Simulation summary

## PdGa$_{4}$Al in I4/mcm
mBEEF results
remark: doubtful
density of states N(E) averaged over approximately E$_{F}$ ± 0.4 eV: 0.252 states/eV per atom

## Ga$_{2}$TeSe$_{4}$ in C2/m
LDA results
mean atomic volume: 24.9 Å³/atom

## Ba3Sr3Mg3ZnHg2N3 in Pmmm
PBEsol results
incompressibility: 43 GPa

## Co$_{3}$Cu$_{3}$Te$_{8}$ in R$\bar{3}$m, neutral Co vacancy ($\mathrm{V_{Co}}$), 28-atom supercell, referenced to the pure elements
PBEsol results
defect formation energy: 1.25 eV